According to RPBE, the (100) MgHf3N4 surface in Pm-3m (remark: on the MgHfN2 side of (100), next to Hf and N) has a RPBE energy barrier for dissociative chemisorption of H2(g) of 0.55 eV, a transition-state energy ETS for dissociative adsorption of H2 with the RPBE functional of 0.55 eV and a RPBE dissociative adsorption energy of H2 (adjacent fragments) of 0.20 eV.
At the r²SCAN+U+rVV10 level, the (100) triclinic copper metavanadate surface shows a surface energy per unit area of 0.84 J/m2.
According to r²SCAN+rVV10, TiNb8Ga8Sb7 in P4mm has a calculated density of 8.03 g/cc, an energy above the lowest-energy combination of other phases of 159 meV per atom, an E_coh of 4.53 eV atom⁻¹ and a N(EF) of 0.51 per eV per atom.
At the r²SCAN level, the (110) TiNiCuSn surface in F-43m (remark: on (110), with the saddle 0.10 eV below the gas) shows a r2SCAN activation energy for H2 dissociation from the gas phase of 0 eV.
According to r²SCAN+rVV10, the (21-30) NaLiTlMgSbSe4 surface in P6_3mc has an ionization energy of 4.79 eV.
At the r²SCAN+rVV10 level, NaBiTeS in R3m shows a cell volume per atom of 27.7 Å3/atom.
At the r²SCAN level, the (10-12) La5Sn3C surface in P6_3/mcm shows a surface energy per unit area of 0.78 J/m2.
At the the study of doping limits (r²SCAN+rVV10, against HSE06's band edges) level, Rb2PbBr4 in Pbam shows a p-type doping limit above the VBM of 0.24 eV.